| Compound | Case | Theory | Remark | log10 of the equilibrium fractional coverage by the intact molecule at 250 °C, ignoring reactions |
|---|---|---|---|---|
| amorphous SiO2 surface bearing 4.1 OH groups per nm² | HfCl4 adsorbed on a full inhibitor layer of 2,2,6,6-tetramethyl-3,5-heptanedione (enol) (bound by Hthd + OH* → C11H19O2* + H2O; 1.4 per nm²), less one molecule per cell,, surface cell area 1.45 nm², p = 10 Pa | transition-state theory on r2SCAN+rVV10 | not checked against measurements; one patch of a glass that a learned potential made; the slab has a lower form; with estimated vibrations | -0.1 |